Simulation summary

Compound	System	Theory	Result
Sc in place of one Si atom 1.6 Å below the Ni/Si-terminated NiSi(010) surface	axes b < a < c	rev-vdW-DF2	Sc height above the topmost atoms of the clean surface -1.47 angstrom; off-site displacement of Sc 0.34 angstrom; r(Sc–nearest Ni) 2.42 angstrom; r(Sc–nearest Si) 2.78 angstrom; QTAIM charge of Sc 1.39 e; maximum relaxation distance of any host atom 0.46 angstrom
(10-10) face of ruthenium with one scandium atom incorporated substitutionally in its first atomic layer	-	rev-vdW-DF2	Sc height above the topmost atoms of the clean surface 0.47 angstrom; off-site displacement of Sc 0.47 angstrom; r(Sc–nearest Ru) 2.78 angstrom; QTAIM charge of Sc 1.36 e; maximum relaxation distance of any host atom 0.08 angstrom
Sc incorporated at one Ru lattice site in the surface plane of RuAl(110) with mixed Al–Ru termination	-	rev-vdW-DF2	Sc height above the topmost atoms of the clean surface 0.38 angstrom; off-site displacement of Sc 0.40 angstrom; r(Sc–nearest Al) 2.77 angstrom; r(Sc–nearest Ru) 2.91 angstrom; QTAIM charge of Sc 1.29 e; maximum relaxation distance of any host atom 0.22 angstrom